Simulation summary

compound & symmetry & method & remark & highest phonon wavenumber at q = 0 (without LO–TO splitting) [1/cm] \\
\hline
monoclinic NaLi₂Y₃S₆ & C2/m & PET-OMat-S (machine-learned potential) & without LO-TO splitting & 283 \\
cubic RhCu & Pm3̄m & PET-OMat-S (machine-learned potential) & without LO-TO splitting & 232 \\
tetragonal Sn₃Bi & I4̄2d & DFT-PBEsol & without LO-TO splitting & 128 \\
orthorhombic ordered Cd₀.₄Mg₀.₆S₀.₆Se₀.₄ & Imm2 & PET-OMAD-S (machine-learned potential) & without LO-TO splitting & 365 \\
tetragonal CoPd₄Ni₂Ag & P4mm & EAM (force field) & without LO-TO splitting & 251 \\
cubic ordered ScAs₀.₇₅P₀.₂₅ & Pm3̄m & DFT-PBEsol & without LO-TO splitting & 275 \\
orthorhombic SrNiPdGeSi & Pma2 & MACE-MPA-0 (machine-learned potential) & without LO-TO splitting & 266 \\
Hg3Be2Se4Te & R3m & PET-OMat-S (machine-learned potential) & without LO-TO splitting & 507 \\
cubic MnNi₇ & Im3̄m & MEAM (force field) & without LO-TO splitting & 329 \\
orthorhombic PtAg₃Cu₄ & Pmm2 & EAM (force field) & without LO-TO splitting & 218 \\
orthorhombic TaNb₅P₆ & Amm2 & PET-OMat-S (machine-learned potential) & without LO-TO splitting & 402 \\
cubic Pd₆BBi₂ & Fm3̄m & PET-OMat-S (machine-learned potential) & without LO-TO splitting & 490 \\